Task: estimate the r²SCAN result for Na2ZrGe2O7 (space group P-1).
Answer: r2SCAN gap without SOC 4.55 eV

Q: What does r²SCAN give for hexagonal Pd₂Ge (space group P6̄2m)?
A: The interband ε2 at 0.5 eV is 27, the interband ε2 at 0.75 eV is 17, the interband ε2 at 1 eV is 17, the interband ε2 at 1.25 eV is 22, the interband ε2 at 1.5 eV is 22 and the interband ε2 at 2 eV is 25.

Q: What does r2SCAN+U give for K2MnIn2O6 (space group C2/m)?
A: The spacing between the uppermost valence band and the next one of like spin is 0.02 eV.

Q: What does r²SCAN give for Ca4MnN4 (space group P-1)?
A: The E_f is -0.96 eV/atom.

Task: estimate the r²SCAN result for Ca₄CuGa (space group I422).
Answer: n(Cu 3d) per atom summed over filled states 9.9, EF-referenced center of mass of the occupied Cu 3d partial DOS -2.79 eV, n(Ga 4s) per atom summed over filled states 1.7, EF-referenced center of mass of the occupied Ga 4s partial DOS -5.85 eV, n(Ga 4p) per atom summed over filled states 3.4 and EF-referenced center of mass of the occupied Ga 4p partial DOS -1.42 eV

Q: What does r²SCAN give for CaAg(CO₃)₂ (space group C2/c)?
A: The dE_g/dP is 4.9 meV/GPa, the calculated volume deformation potential of the band gap aV is -0.34 eV, the calculated volume deformation potential of the minimum direct band gap is -0.34 eV, the logarithmic derivative of the magnetic moment with respect to volume is 0.66 and the bulk modulus is 69.0 GPa.

Q: What does r2SCAN+rVV10 give for K₃CeY₂S₆ (space group C2/m)?
A: The net magnetization is 0.08 μB/atom.

Q: What does r²SCAN give for VZn6 (space group Fm-3m)?
A: The mean Bader atomic volume of vanadium is 11.7 Å³ and the mean Bader atomic volume of zinc is 16.2 Å³.

Task: estimate the r2SCAN+U result for TiVO₃ (space group R3̄).
Answer: magnitude of the V quadrupole coupling constant 0.767 MHz, highest-frequency V NQR line 0.164 MHz, Vzz at the O nucleus -2.60 ×10²¹ V/m², electric field gradient asymmetry η at the oxygen nucleus 0.46, magnitude of the O quadrupole coupling constant 1.61 MHz and highest-frequency O NQR line 0.465 MHz

Task: estimate the r2SCAN+SOC result for CaTiGe₂O₇ (space group C2).
Answer: valence-band spin-splitting energy 0.00 meV and CB spin splitting 20 meV

Q: What does r²SCAN give for RhIrZn2 (space group Fm-3m)?
A: The intraband plasma frequency is 7.57 eV, the rms band velocity at the Fermi level is 7.21 ×10⁵ m/s and the ρλ is 7.00 ×10⁻¹⁶ Ω m².

Task: estimate the r²SCAN result for Co₂Sn₁₃ (space group P1̄).
Answer: intraband plasma frequency 3.14 eV, rms band velocity at the Fermi level 5.15 ×10⁵ m/s, ρλ 28.3 ×10⁻¹⁶ Ω m², lowest plasma frequency ωp 2.03 eV, largest principal value of ωp 4.01 eV and resistivity × MFP along the best axis 18.7 ×10⁻¹⁶ Ω m²

Q: What does r²SCAN give for La₆Ge₃S₁₄ (space group P3)?
A: The basal-plane hole effective mass is 4.4 m0 and the hole mass parallel to the c-axis is 1.3 m0.

Task: estimate the r²SCAN result for Sr₂Pd₄CuP₃ (space group P4̄m2).
Answer: E_f -0.78 eV/atom

Q: What does r²SCAN give for Pb₂Sb₂O₇ (space group Ima2)?
A: The shear elastic modulus is 73.3 GPa, the E is 185 GPa, the Poisson's ratio σ is 0.26, the density is 8.24 g cm⁻³, the bulk modulus is 126 GPa and the universal anisotropy index A^U is 0.19.

Q: What does r²SCAN give for Sc8FeGa2 (space group C2/m)?
A: The net magnetization is 0.27 μB/atom.